Q: What does DFT-r2SCAN give for Y7In3N2 (Cmmm)?
A: The reflectance (450 nm) is 51 %, the reflectance (550 nm) is 49 %, the reflectance (633 nm) is 52 % and the reflectance (650 nm) is 52 %.

Task: estimate the DFT-r2SCAN result for Ta5Mo4Cr (P4/mmm).
Answer: absorption of a small sphere in water (400 to 700 nm) 13 μm²/μm³ and absorption of a small sphere in water (700 to 1350 nm) 4.7 μm²/μm³

Q: What does DFT-r2SCAN give for Y2SCl4 (C2/c)?
A: The electron effective mass is 1.70 electron masses.

Q: What does DFT-r2SCAN give for CeMgRuRh (Pmmm)?
A: The colour CIELAB (L*) is 79, the colour CIELAB (a*) is 0.00, the colour CIELAB (b*) is 1 and the colour CIELAB (C*) is 2.

Q: What does r²SCAN+rVV10 shifted to the HSE06 gap give for Cs2NaAs (P63/mmc)?
A: The calculated onset above band gap is 0.32 eV, the onset of direct absorption at 10 per μm is 1.87 eV, the direct absorption at 589 nm is 34 per μm and the efficiency of an ideal solar cell 0.5 μm thick by direct absorption is 22.4 %.

Q: What does DFT-HSE06 give for Sm(IO3)3·2H2O (P-1) (remark: 4f levels left out)?
A: The calculated band gap is 5.1 eV.

Task: estimate the DFT-r2SCAN result for HfRh3Ga2 (P-3m1).
Answer: states at the Fermi level 0.73 per eV per atom

Q: What does DFT-r2SCAN give for ErNi10Si2 (P4/nmm)?
A: The interband ε2 (0.5 eV) is 88, the interband ε2 (0.75 eV) is 65, the interband ε2 (1 eV) is 46, the interband ε2 (1.25 eV) is 34, the interband ε2 (1.5 eV) is 28 and the interband ε2 (2 eV) is 23.

Task: estimate the DFT-r2SCAN result for Sc3Cu2Al4 (C2/m).
Answer: bulk modulus 91 GPa

Task: estimate the DFT-r2SCAN result for CaPt4P6 (C2/c).
Answer: r2SCAN gap without the coupling 0.41 eV

Q: What does DFT-r2SCAN give for BaAgAuZn2 (Imm2)?
A: The unscreened plasma energy of free electrons is 4.93 eV, the least unscreened plasma energy over polarisations is 4.47 eV, the lowest plasmon is 7.73 eV, the plasmonic quality −ε1/ε2 at 633 nm is 1.1, the sunlight absorbed by an opaque piece is 30 % and the daylight through a 10 nm film is 34 %.

Task: estimate the DFT-r2SCAN result for NiPd2Bi4 (C2/m).
Answer: states at the Fermi level 0.47 per eV per atom